The reaction Hf* + 4 Cl* + 4 CH4(g) → Hf vacancy + Hf(CH3)4(g) + 4 HCl(g) at a top Hf atom (originally bonded to 4 O and 3 Cl) on m-HfO2(-111) chlorinated to 9.2 Cl per nm² (1.31 nm² cell) was studied in RPBE//r2SCAN+rVV10 (remark: r2SCAN+rVV10 missed its lab check on which materials etch; includes the strain of a crowded layer; may include a rearrangement of the surface), where its overall ΔE per removed atom equals 6.22 eV.

Within ωB97M-V//r2SCAN+rVV10, the reaction Ni* + 2 Cl* + PEt3(g) → NiCl2(PEt3)(g) at the added Ni atom (originally bonded to 4 Cl) on NiCl2(10-14) with an extra NiCl2 formula unit (1.44 nm² cell) (remark: not checked against measurements; a structure isn't fully relaxed; another spin state is close in energy) is found to have an overall ΔE per removed atom of 0.03 eV.

The reaction In* + 3 F* + HCOOH(g) → In vacancy + InF2(HCOO)(g) + HF(g) at a top In atom (originally bonded to 3 O and 3 F) on fluorinated bixbyite In2O3(111) with 3.4 F/nm² (1.78 nm² cell) was studied in RPBE//r2SCAN+rVV10 (remark: r2SCAN+rVV10 missed its lab check on which materials etch), where its overall ΔE per removed atom equals 3.45 eV.

The etch reaction LaF3(s) + pyridine(g) → LaF3(py)(g) (py = pyridine) of LaF3 bulk phase in P-3c1 was studied in rev-vdW-DF2//r2SCAN+rVV10 (remark: only r2SCAN+rVV10 has a lab check's verdict), where its overall ΔE per removed atom equals 2.90 eV.